Calculations on SrAgIn2 [#63] with r2SCAN yield a lattice parameter a of 4.816 Å, a b-axis lattice constant of 11.27 Å and a c-axis length of 7.661 Å.

With TASK, we obtain for the Ti4In (010) surface [#71] (7.8 Å thick film) an average DOS within approximately ±0.2 eV of the Fermi level of 1.349 states/eV per atom.

Calculations on a neutral Sr vacancy (V_{Sr}) in SrYAl4 [#216] (supercell size: 24 atoms) with r2SCAN yield a mean outward displacement of first-shell atoms from the defect site of -0.050 Å and a largest displacement of a host atom of 0.228 Å.

Calculations on the TiPtPdAu (100) surface [#119] (5.9 Å thick film) with HSE06 yield an average DOS within approximately ±0.2 eV of the Fermi level of 0.520 states/eV per atom.

Calculations on La4SnPbO10 [#10] with PBEsol yield a volume of 13.6 Å3/atom.

Calculations on Bi incorporated on the Sn sublattice (Bi_{Sn}) in CdSnO3 [#62] (25% Bi-doped) with r2SCAN yield a lattice parameter a of 5.672 Å, a b-axis lattice constant of 8.031 Å, a c-axis length of 5.543 Å, a mean distance between the dopant and its 6 nearest neighbours of 2.199 Å and a volume change per atom of 4.173 %.

With HISS, we obtain for VSnS4 [Pmn21] a maximum local spin moment of 1.085 μ_B.

Calculations on CePd2In8 [#12] with r2SCAN yield a ΔE_f of -0.38 eV atom⁻¹.

Calculations on the (100) surface of Nb5Pd2 [I4/mmm] (6.6 Å film) with rev-vdW-DF2 yield a workfunction of 4.02 eV.

Calculations on a (010)-oriented film of W2MoVO8 (film thickness ~10 Å, plane indexed on the ordered lattice, S replacing the outermost O atoms) with r2SCAN (remark: doubtful) yield a net spin moment of 0.01 μB/atom.

With Stillinger-Weber (force field), we obtain for CdHg2Zn2Se5 [R3m] a bulk modulus K of 58 GPa.

With PBEsol+DMFT, we obtain for neutral Al on the Ti site (Al_{Ti}) (site 1 of 2) in Ti2Ir2Co2ZnAl [#115] (supercell size: 32 atoms) a largest long-lived d-shell local moment in the paramagnetic state of 0.436 μ_B and a largest instantaneous d-shell magnetic moment of 1.566 μ_B.